Computed values

- Sr2Ag2ZrSe3S2 (C2/m, monoclinic): OFR2 (remark: doubtful: it includes the strain energy of another functional's geometry) energy relative to the composition-weighted average of Sr2Ag2ZrS5 and Sr2Ag2ZrSe5 in their C2/m forms 6.027 meV per atom
- Sr2Ag2ZrSe4S (Cm, monoclinic): HSE06 energy relative to the composition-weighted average of Sr2Ag2ZrS5 and Sr2Ag2ZrSe5 in their C2/m forms 3.429 meV per atom